crystal  space group  method  result
orthorhombic Zr₃ZnN  Cmcm  r²SCAN  CIE 1976 lightness 77; a* value 1; CIELAB yellow-blue coordinate b* 8; C* 8
LiLa2AgO2S2  P-4m2  r²SCAN  ΔEf -2.48 eV atom⁻¹
NaEu2AlP3  C2/m  r²SCAN  net magnetization 1.99 μB per atom
triclinic BiHgCl₃  P1̄  r2SCAN+rVV10  average atomic basin volume of bismuth from Bader analysis 22.4 Å^3; average atomic basin volume of mercury from Bader analysis 28.2 Å^3; average atomic basin volume of chlorine from Bader analysis 27.8 Å^3
tetragonal MoNiPt₂  I4/mmm  r²SCAN  net magnetization 0.09 μB per atom
orthorhombic KCeNpS₄  Imma  r2SCAN+rVV10  absolute local spin moment on Ce including SOC 0.88 μ_B; absolute local spin moment on Np including SOC 2.88 μ_B; total spin mag. moment incl. SO coupling 3.86 μB per formula unit
cubic V₆CoAu  Pm3̄  r²SCAN  average Bader charge of V 0.59 e; average Bader charge of Co -1.45 e; average Bader charge of Au -2.09 e
monoclinic Li₂In₂GeSe₆  Cc  r2SCAN+rVV10  5s orbital population per In atom (occupied states) 1.0; DOS-weighted average of E − E_VBM over occupied In 5s states -5.53 eV; 5p orbital population per In atom (occupied states) 1.6; 4s orbital population per Ge atom (occupied states) 1.2; DOS-weighted average of E − E_VBM over occupied Ge 4s states -9.26 eV; 4p orbital population per Ge atom (occupied states) 2.3
tetragonal LaMoN₃  P4mm  r²SCAN  CIE 1976 lightness 65; a* value -1; CIELAB yellow-blue coordinate b* -6; C* 6
hexagonal K₂NbH₆  P6̄2m  r²SCAN  net magnetization 0.00 μB per atom
B33 ZrNi  -  r²SCAN  average Bader charge of Zr 1.45 e; average Bader charge of Ni -1.45 e
rhombohedral Sr₂Ca(PO₄)₂  R3̄m  r²SCAN  hole eff. mass (ab plane) 5.0 m_e; mh* (∥ c) 1.8 m_e
hexagonal LaAgGa  P6̄m2  r²SCAN  width of the energy range where the principal components of Re ε differ in sign 0.00 eV; average interband ε₂ between 800 and 2500 nm 33
rhombohedral Pd₃AuTe₆  R3  r2SCAN+rVV10  mean atomic volume 25.3 Å³ per atom
ThRh2  P63/mmc  r²SCAN  reflectivity at 450 nm 56 %; reflectivity at 550 nm 54 %; reflectivity at 633 nm 57 %; reflectivity at 650 nm 57 %
monoclinic Ba₂LaAg₅O₆  C2/m  r²SCAN  average atomic basin volume of silver from Bader analysis 18.0 Å^3; average atomic basin volume of barium from Bader analysis 23.8 Å^3; average atomic basin volume of lanthanum from Bader analysis 18.1 Å^3; average atomic basin volume of oxygen from Bader analysis 13.8 Å^3
trigonal K₃ZnNi₂F₉  P3̄m1  r2SCAN+U shifted to the HSE06 gap  refractive index extrapolated to infinite wavelength 1.50; electronic part of the relative permittivity (εel) 2.26; refractive index n (λ = 589 nm) 1.51; static electronic birefringence 0.001; birefringence at 589 nm 0.001; Abbe no. 75
rhombohedral K₄La₃YS₈  R3̄m  r2SCAN+rVV10  3p orbital population per K atom (occupied states) 6.0; DOS-weighted average of E − E_VBM over occupied K 3p states -12.44 eV; 5d orbital population per La atom (occupied states) 1.7; 4f orbital population per La atom (occupied states) 0.2; DOS-weighted average of E − E_VBM over occupied La 4f states -0.61 eV; 4d orbital population per Y atom (occupied states) 1.7
monoclinic CaMn₃O(PO₄)₃  P2₁/m  r2SCAN+U  shear elastic modulus 45.5 GPa; elastic modulus 117 GPa; Poisson's ratio 0.28; density ρ 3.61 g/cm3; bulk modulus of elasticity 68.6 GPa; elastic anisotropy index Aᵁ 2.2
hexagonal MnPdAs  P6̄2m  r2SCAN + spin-orbit coupling  magnetocrystalline anisotropy constant -0.14 MJ/m³; magnetocrystalline anisotropy energy -0.041 meV per magnetic atom; net spin magnetization 0.98 T
monoclinic NaCuF₄  P2₁/c  r²SCAN  average atomic basin volume of sodium from Bader analysis 8.3 Å^3; average atomic basin volume of copper from Bader analysis 8.3 Å^3; average atomic basin volume of fluorine from Bader analysis 14.2 Å^3
monoclinic YCoB₅O₁₀  P2₁/c  r2SCAN+U  elastic constant C44 76.0 GPa; elastic constant C55 76.3 GPa; elastic constant C66 66.5 GPa; elastic constant C15 44.6 GPa; elastic constant C25 10.1 GPa; elastic constant C35 -10.4 GPa
HfV2Se6  C2/m  r2SCAN+rVV10  Hf 5d partial density of states at the Fermi level per eV per Hf atom 0.10; V 3d partial density of states at the Fermi level per eV per V atom 0.67; Se 4p partial density of states at the Fermi level per eV per Se atom 0.16
orthorhombic Zr₂Fe  Pnma  r²SCAN  average atomic basin volume of zirconium from Bader analysis 17.1 Å^3; average atomic basin volume of iron from Bader analysis 22.9 Å^3
trigonal ordered Ba₀.₇₅Ca₀.₂₅Zn₂  P3m1  r²SCAN  CIE 1976 lightness 82; a* value -1; CIELAB yellow-blue coordinate b* 2; C* 2
tetragonal TaGa₂Al  I4̄m2  r²SCAN  product of resistivity and electron mean free path along the least favourable axis 61.0 ×10⁻¹⁶ Ω m²
tetragonal Ba₂AgIn₃Ga₄  P4̄m2  r²SCAN  CIE 1976 lightness 81; a* value 1; CIELAB yellow-blue coordinate b* 1; C* 1
triclinic C₄H₁₄F₂N₂O₁₀P₂U₂  P1̄  r2SCAN+rVV10  elastic constant C45 3.9 GPa; elastic constant C46 -0.3 GPa; elastic constant C56 0.0 GPa
monoclinic Na₃CuTi₂S₆  C2/m  r²SCAN  effective hole mass parallel to a 0.71 m_e; b-axis hole mass mh,b 0.77 m_e; effective mass of holes along c* 6.5 m_e
2D layered perovskite cesium antimony iodide  -  r2SCAN+rVV10  elastic constant C11 23.8 GPa; elastic constant C12 9.4 GPa; elastic constant C13 9.0 GPa; elastic constant C33 26.9 GPa; elastic constant C44 7.4 GPa; elastic constant C14 1.1 GPa
Rb2K2CdSb2  R-3m  r2SCAN + spin-orbit coupling  valence-band spin splitting Δv 0.00 meV; spin-splitting parameter α of the valence band 0.00 eV Å; energy separation of the spin-split conduction bands 0.00 meV; coefficient α of the linear-in-k spin splitting in the conduction band 0.00 eV Å
TiV3Sb2(PO4)6  P1  r2SCAN+U  5p orbital population per Sb atom (occupied states) 1.3; DOS-weighted average of E − E_VBM over occupied Sb 5p states -6.66 eV; 3p orbital population per P atom (occupied states) 1.0; DOS-weighted average of E − E_VBM over occupied P 3p states -7.56 eV; 2p orbital population per O atom (occupied states) 4.9; DOS-weighted average of E − E_VBM over occupied O 2p states -5.45 eV